{"compound": "a free-standing (101) film of 6 cation layers cut from tetragonal (P42/nmc) ZrO2", "system": "indexed on a 3.6 × 3.6 × 5.2 Å cell, bare, doped with 1 Zn for Zr and 1 O vacancy per 45 Å² cell, dopants in the second cation layer", "method": "PBEsol on r²SCAN+rVV10 geometries", "remark": "the same calculation in r2SCAN+rVV10 missed its lab check; the doped film is only metastable with the dopants in the middle; includes a rearrangement of a face with the dopants in the middle", "segregation energy relative to the film midplane, with E_seg < 0 meaning segregation is favourable [eV per Zn]": -1.047}
{"compound": "a free-standing (100) film of 6 cation layers cut from β (C2/m) Ga2O3", "system": "indexed on a 12.2 × 3.0 × 5.8 Å cell, 2×1 cell, bare, doped with 2 Zn for Ga and 1 O vacancy per 35 Å² cell, dopants in the outermost cation layer", "method": "LDA on r²SCAN+rVV10 geometries", "remark": "the same calculation in r2SCAN+rVV10 missed its lab check", "segregation energy relative to the film midplane, with E_seg < 0 meaning segregation is favourable [eV per Zn]": -0.455}